With one-shot HSE06 on r²SCAN+rVV10 orbitals and geometries, we obtain for a freestanding rutile-type TiO2 (P42/mnm) nanosheet with (110) faces and a thickness of 6 cation layers (2×1 cell, bare, 1 Ba_Ti + 1 V_O per 38 Å² cell, dopants in the second cation layer) (remark: not checked against measurements) a solution energy (taking up rock-salt BaO and giving off rutile TiO2) of 0.163 eV per Ba.